First-principles data

Calculations on the elementary step CH₂C(C)N* + * → CH₂CC* + N* on Al₃Ta(110) with Al termination with RPBE//rev-vdW-DF2 yield an activation barrier from the adsorbed reactant of 1.36 eV.
With RPBE//rev-vdW-DF2, we obtain for the surface reaction MoCl₄_ads → MoCl₃_ads + Cl_ads on Mo(110) with 3.6 × 10¹⁴ cm⁻² of preadsorbed C₂H₅ (supercell area of 1.12 nm²) (remark: it may split as it lands; further bonds break past the saddle) an activation barrier from the adsorbed reactant of 0.20 eV.
With r2SCAN+rVV10//rev-vdW-DF2, we obtain for dissociation of surface-bound cyclo[C(CCH₃)CHCHCHCH] into cyclo[C(CCH₃)CCHCHCH]* and H* on CoSi₂(111) terminated by Si (remark: the same calculation in rev-vdW-DF2 missed its lab check) an activation barrier from the adsorbed reactant of 0.51 eV.
With RPBE//rev-vdW-DF2, we obtain for O₂* dissociation to 2 O* on Cp/Rh(111) at 1.3 Cp/nm² (supercell area of 1.57 nm²) an activation barrier from the adsorbed reactant of 0.13 eV and a reverse activation barrier from the separately adsorbed products of 2.55 eV.
With RPBE//rev-vdW-DF2, we obtain for MoBr₂* dissociation to MoBr* and Br* on the Mo/N termination of β-Mo₂N(001) an activation barrier from the adsorbed reactant of 0.51 eV.
With r2SCAN+rVV10//rev-vdW-DF2, we obtain for the reaction Rh(Cp)* → Rh(cyclo[CCHCHCHCH])* + H* on Al/Rh-terminated RhAl(110) (remark: the same calculation in rev-vdW-DF2 missed its lab check) an activation barrier from the adsorbed reactant of 1.36 eV.
With optB88-vdW//rev-vdW-DF2, we obtain for the reaction AlH(hfac)* → Al(hfac)* + H* on Ir(111) (hfac: hexafluoroacetylacetonate) (remark: the same calculation in rev-vdW-DF2 missed its lab check; a bond is so stretched that an adsorbate may be little more than its pieces; the barrier may be far too high, as the path may not begin at the reactant's lowest pose) an activation barrier from the adsorbed reactant of 0.50 eV.
Calculations on the reaction Si(CH3)2(OH)* → Si(CH3)(OH)* + CH3* on Ru(0001) with optB88-vdW//rev-vdW-DF2 (remark: the same calculation in rev-vdW-DF2 missed its lab check) yield an activation barrier from the adsorbed reactant of 0.30 eV.
Calculations on the dissociation of Ta(NH₂)* into Ta(NH)* and H* on N-terminated ε-TaN(101̄1) with r2SCAN+rVV10//rev-vdW-DF2 (remark: the same calculation in rev-vdW-DF2 missed its lab check) yield an activation barrier from the adsorbed reactant of 1.01 eV.
With RPBE//rev-vdW-DF2, we obtain for the MoSi₂(101̄1) surface reaction SiIOH* → SiOH* + I* (hexagonal crystal structure, Si-terminated slab) (remark: the saddle has no imaginary mode on a rigid slab; the barrier may be too low, as DFT didn't follow the whole path) an activation barrier from the adsorbed reactant of 0.31 eV.
With rev-vdW-DF2, we obtain for CHC(O)CF₂O* → CHC(CF₂)O* + O* on Cu(111) (remark: this method missed its lab check) an activation barrier from the adsorbed reactant of 1.55 eV.
Calculations on the bond-breaking step that turns adsorbed CHNH into adsorbed CNH plus hydrogen adatom on Co/Si-terminated CoSi(100) with optB88-vdW//rev-vdW-DF2 (remark: the same calculation in rev-vdW-DF2 missed its lab check) yield an activation barrier from the adsorbed reactant of 0.99 eV.
Calculations on the dissociation of Al(Me-amd)Cl* into AlCl* and Me-amd* on Al/Ir-terminated IrAl(110) (Me-amd: N,N'-dimethylacetamidinate) with r2SCAN+rVV10//rev-vdW-DF2 (remark: the same calculation in rev-vdW-DF2 missed its lab check) yield an activation barrier from the adsorbed reactant of 0.33 eV.
With r2SCAN+rVV10//rev-vdW-DF2, we obtain for the reaction cyclo[CH(SiCl₃)CHCHCHCH]* → (Cp)* + SiCl₃* on Si-terminated NiSi₂(111) (remark: the same calculation in rev-vdW-DF2 missed its lab check) an activation barrier from the adsorbed reactant of 1.58 eV and an energy of the transition state relative to the gas-phase reactant of -0.07 eV.
Calculations on the reaction Al(CH2CHCH2)(C2H5)2* → Al(CH2CHCH2)(C2H5)* + C2H5* on Al/Ni-terminated NiAl(110) with optB88-vdW//rev-vdW-DF2 (remark: the same calculation in rev-vdW-DF2 missed its lab check) yield an activation barrier from the adsorbed reactant of 0.37 eV and an energy of the transition state relative to the gas-phase reactant of -1.10 eV.
Calculations on the reaction HF* → F* + H* on Co(0001) with optB88-vdW//rev-vdW-DF2 (remark: the same calculation in rev-vdW-DF2 missed its lab check) yield an activation barrier from the adsorbed reactant of 0.49 eV and an energy of the transition state relative to the gas-phase reactant of 0.29 eV.